| compound | space group | system | functional | result |
|---|---|---|---|---|
| orthorhombic ScTa₅ | Cmmm, #65 | on the lattice of ScMo5 | DFT-r2SCAN | mean distance to the nearest neighbour 2.726 Å; mean distance from the Ta site to its first shell of neighbours 2.890 Å |
| tetragonal ScAu₅ | P4/mmm, #123 | on the lattice of YAu5 | DFT-r2SCAN | mean distance to the nearest neighbour 2.888 Å; mean distance from the Sc site to its 10 nearest neighbours 2.952 Å |
| orthorhombic TiTa₃Si₂ | Fmm2, #42 | +1.5% biaxial strain in the (001) plane, other dimensions held | DFT-r2SCAN | mean distance to the nearest neighbour 2.615 Å; shortest distance from Ti to its first shell of neighbours 2.656 Å; longest distance from Ti to its first shell of neighbours 3.341 Å |
| corundum V2O3 | R-3c | -3% biaxial strain in the (10-10) plane, other dimensions held | DFT-PBEsol | mean distance to the nearest neighbour 1.899 Å; shortest distance from O to its first shell of neighbours 1.899 Å; longest distance from O to its first shell of neighbours 1.985 Å |
| Hg6Se5Te | P3m1 | on the lattice of Cd6Se5Te | DFT-r2SCAN | mean distance to the nearest neighbour 2.673 Å; mean distance from the Hg site to its 4 nearest neighbours 2.689 Å |
| monoclinic IrAl | Pm, #6 | on the lattice of AgAl | DFT-r2SCAN | mean distance to the nearest neighbour 2.572 Å; mean distance from the Ir site to its 12 nearest neighbours 2.862 Å |
| TlGaAlP3 | P3m1 | on the lattice of InGaAlP3 | DFT-r2SCAN | mean distance to the nearest neighbour 2.382 Å; mean distance from the Tl site to its 4 nearest neighbours 2.527 Å |
| AuRhIn2 | P4/mmm | on the lattice of IrRhIn2 | DFT-r2SCAN | mean distance to the nearest neighbour 2.784 Å; mean distance from the Au site to its 8 nearest neighbours 2.784 Å |
| CoNiW2As4 | P-3m1 | on the lattice of CoNiW2P4 | DFT-r2SCAN | mean distance to the nearest neighbour 2.315 Å; mean distance from the As site to its 6 nearest neighbours 2.370 Å |
| tetragonal ZrIr₂Zn | P4/mmm, #123 | +1.5% biaxial strain in the (110) plane, other dimensions held | DFT-r2SCAN | mean distance to the nearest neighbour 2.773 Å; shortest distance from Zr to its first shell of neighbours 2.773 Å; longest distance from Zr to its first shell of neighbours 2.994 Å |
| tetragonal MgTl₂Se₄ | P-42m, #111 | on the lattice of MgIn2Se4 | DFT-r2SCAN | mean distance to the nearest neighbour 2.598 Å; mean distance from the Tl site to its 4 nearest neighbours 2.662 Å |
| Cd2OSe | Fdd2 | on the lattice of Mn2OSe | DFT-r2SCAN | mean distance to the nearest neighbour 2.164 Å; mean distance from the Cd site to its 2 nearest neighbours 2.062 Å |